We ran r²SCAN+rVV10 on the etch step (*O)2Si(OH)2 + H2O(g) + H2O(g) → (*O)Si(OH)3 + *OH + H2O(g) (H2O breaking the Si-O back bond, with a second H2O as the proton's relay; once the site has reacted with 1 H2O) on hydroxylated α-quartz SiO2(10-10) with 7.6 vicinal silanols nm⁻² (A_cell = 1.31 nm²) (remark: not checked against measurements) and found that its co-adsorption energy of both molecules before reaction (negative if bound) is -1.38 eV, its reaction energy (from the separated reactants to the separated products) is 0.18 eV, its reaction energy (from the separated reactants to the separated products, at the best site found) is -0.38 eV and its reaction energy (from the separated reactants to the adsorbed products, before desorption) is -0.37 eV.
We ran rev-vdW-DF2 on CHCHC(CC)CC adsorbed on Al/Ru-terminated RuAl(110) and found that its net Bader charge on the adsorbate is -2.85 e, its work function change on adsorption (one adsorbate per 1.01 nm²) is -0.08 eV and its highest harmonic wavenumber of the adsorbate is 3023 cm-1.
When the band of the bend of CH bonded to two C and Co (mixed with the skeletal bend at CH bonded to two C and Co; the 6th highest in wavenumber of 6 such; 5 modes per cell) at the reacting site after the step CoCp(CO)2 → Co(C5H5)(CO)* + CO* on Ru(0001) (clean) (1.0 nm² per periodic cell) is calculated with r²SCAN+rVV10 (remark: such values missed their lab check in r2SCAN+rVV10; the product may have lower forms), the harmonic wavenumber of the band's lowest mode is 824 cm-1 and the harmonic wavenumber of the band's highest mode is 856 cm-1.
We ran CCSD(T)//ωB97X-D3(BJ) on the gas-phase oxidative addition Rh(EtCp) + CH4 → RhH(EtCp)(CH3) (remark: the same calculation in ωB97M-V missed its lab check on activation energies; its basis overbinds saddles with such heavy atoms, so the barrier is probably too low) and found that its transition-state enthalpy at 298 K (relative to the separated reactants, singlet path, step 2 of 2) is -25.0 kJ/mol.